GaN, Mn incorporated on the Ga sublattice (Mn_Ga), charge +2, spin 1, about C3v symmetry, nucleus: Ga with 4 N at 1.94 to 1.96 Å, 5.53 Å from the atom with the most spin, mean of 6 alike
functional: DFT-HSE06
remark: the isotropic part lacks core polarization
⁶⁹Ga A-tensor eigenvalue of least magnitude: 0.71 MHz
⁶⁹Ga A-tensor eigenvalue of intermediate magnitude: 0.78 MHz
gallium-69 hyperfine parameter along the principal axis of strongest coupling: 1.17 MHz

beta-Ga2O3, P incorporated on the O sublattice (P_O), charge 0, spin 1/2, on the O site with 3 Ga at a mean 1.91 Å, about Cs symmetry, nucleus: Ga with 5 O at 1.95 to 2.18 Å and 1 P at 2.27 Å, 2.27 Å from the atom with the most spin, mean of 2 alike
functional: DFT-HSE06
remark: this charge is never the stable one; the isotropic part lacks core polarization
⁶⁹Ga A-tensor eigenvalue of least magnitude: 23.5 MHz
⁶⁹Ga A-tensor eigenvalue of intermediate magnitude: 24.7 MHz
gallium-69 hyperfine parameter along the principal axis of strongest coupling: 41.1 MHz